Calculated properties

WC predicts that monoclinic YLiS2 [No. 10] has an effective mass of electrons of 0.68 m_e.

HSE06 hybrid DFT gives FrPtF6 [R-3m] (+1% biaxial strain in the (0001) plane) (remark: doubtful: the cell isn't fully relaxed; without LO-TO splitting) an ω_max(Γ) of 646 cm⁻¹.

PET-OMat-S (machine-learned potential) predicts that tetragonal AgCd2AlO4 [No. 121] has an incompressibility of 100 GPa.

optPBE-vdW predicts that triclinic CuNb2S5O [No. 1] has a DOS within ~0.4 eV of E_F of 0.300 states/eV per atom and an energy relative to the composition-weighted average of CuNb2O6 and CuNb2S6 in their P-1 forms of 27.59 meV atom⁻¹.

HSE06 hybrid DFT gives tetragonal VAu3 [No. 123] (with the lattice vectors of NbAu3) a calculated energy gap of 0.00 eV.

DFT (PBEsol) gives tetragonal Zr2PdAu [No. 123] (remark: without LO-TO splitting) an ω_max(Γ) of 208 cm⁻¹.

HSE06 hybrid DFT gives orthorhombic dicopper tin trisulfide [No. 44] ((001) biaxial strain, ε = -2%) a strain-induced change in total energy of 4.315 meV atom⁻¹ and a mean biaxial stress (tension positive) of -1.706 GPa.

PET-OMat-S (machine-learned potential) predicts that tetragonal SrLaYAg [No. 99] has an elastic stiffness constant C44 of 18.84 GPa, a Poisson's ratio ν_H in the Hill approximation of 0.283, a longitudinal wave speed c_L in a polycrystal of 2.835 km/s, an aggregate shear-wave velocity V_S of 1.559 km/s and a Debye temperature from elastic constants of 160.3 K.

HSE06 hybrid DFT predicts that triclinic CuSnF6 [No. 2] (under uniaxial strain of -3% in the [010] direction) has a calculated energy gap of 4.33 eV.

HISS gives K3LuBrCl5 [P1] (remark: doubtful) a hole effective mass m_h* harmonically averaged over directions of 3.948 m_e.

HSE06 hybrid DFT gives cubic Fr2NaTlF6 [No. 225] (remark: without LO-TO splitting) an ω_max(Γ) of 446 cm⁻¹.

r2SCAN+D3(BJ)-ATM gives trigonal CaSnWO6 [No. 149] a low-frequency dielectric constant of 17.1.